Compound & Symmetry & Theory & Formation energy [eV per atom] \\
\hline
strontium thorium plutonium nitride (Sr₃Th₂PuN₆) & C2/m, #12 & r2SCAN & -1.45 \\
Lu4B3C4 & P-1 & r2SCAN & -0.65 \\
Zr9Re4P & P63/mmc & r2SCAN & -0.45 \\
C₄H₈CuN₂O₆ & P2₁/c, #14 & r2SCAN+U+rVV10 & -0.72 \\
cobalt palladium arsenide (CoPdAs₄) & P2/m, #10 & r2SCAN & -0.29 \\
Ni2Pd2GeSi & P4mm & r2SCAN & -0.54 \\
BaCa₁₄Y intermetallic & Amm2, #38 & r2SCAN & 0.04 \\
LaYSc & P3m1 & r2SCAN & 0.09 \\